First-principles data

r2SCAN+rVV10 gives BiCmI₆ (space group C2) an opposite-spin valence band edge below the VBM of 0.14 eV and an absolute difference between majority- and minority-spin CBM energies of 0.30 eV. r2SCAN+rVV10 gives NaUCl6 (space group C2/m) an opposite-spin valence band edge below the VBM of 1.04 eV and an absolute difference between majority- and minority-spin CBM energies of 0.28 eV. r2SCAN+U predicts that Cs₂UI₂Cl₄ (space group I4/mmm) has an opposite-spin valence band edge below the VBM of 0.51 eV and an absolute difference between majority- and minority-spin CBM energies of 0.94 eV. r²SCAN predicts that Gd₃AgSiS₇ (space group P6₃) has an opposite-spin valence band edge below the VBM of 0.04 eV and an absolute difference between majority- and minority-spin CBM energies of 0.07 eV. r2SCAN+U gives Na₄Ni₃MnO₈ (space group C2/m) an opposite-spin valence band edge below the VBM of 0.05 eV and an absolute difference between majority- and minority-spin CBM energies of 1.55 eV. r2SCAN+U predicts that neptunium(III) chloride (space group P6₃/m) has an opposite-spin valence band edge below the VBM of 1.63 eV and an absolute difference between majority- and minority-spin CBM energies of 0.74 eV. r²SCAN gives CaReO₄ (space group Pbcn) an opposite-spin valence band edge below the VBM of 2.98 eV and an absolute difference between majority- and minority-spin CBM energies of 0.22 eV. r2SCAN+U predicts that RbUF₅ (space group P2₁/c) has an opposite-spin valence band edge below the VBM of 3.31 eV and an absolute difference between majority- and minority-spin CBM energies of 0.93 eV. r²SCAN predicts that Na₂Eu(CO₃)F₃ (space group Pbca) has an opposite-spin valence band edge below the VBM of 0.19 eV and an absolute difference between majority- and minority-spin CBM energies of 3.87 eV. r2SCAN+U predicts that Pb₂Cu₃B₄O₁₁ (space group P2/c) has an opposite-spin valence band edge below the VBM of 0.00 eV and an absolute difference between majority- and minority-spin CBM energies of 0.24 eV. r2SCAN+U gives La₅CoRe₃O₁₆ (space group P1̄) an opposite-spin valence band edge below the VBM of 0.29 eV and an absolute difference between majority- and minority-spin CBM energies of 0.04 eV. r2SCAN+U gives CuAu₂F₁₂ (space group C2/c) an opposite-spin valence band edge below the VBM of 0.06 eV and an absolute difference between majority- and minority-spin CBM energies of 0.39 eV. r²SCAN gives Fr₃(SO₄)₂ (space group C2/m) an opposite-spin valence band edge below the VBM of 0.25 eV and an absolute difference between majority- and minority-spin CBM energies of 5.26 eV. r2SCAN+U predicts that Ba3Fe2TiO9 (space group P-3m1) has an opposite-spin valence band edge below the VBM of 0.23 eV and an absolute difference between majority- and minority-spin CBM energies of 0.71 eV. r2SCAN+U gives KLiPu2O4 (space group Cmcm) an opposite-spin valence band edge below the VBM of 2.89 eV and an absolute difference between majority- and minority-spin CBM energies of 0.91 eV. r2SCAN+rVV10 predicts that Fr2CuMnS4 (space group Fddd) has an opposite-spin valence band edge below the VBM of 0.18 eV and an absolute difference between majority- and minority-spin CBM energies of 0.95 eV.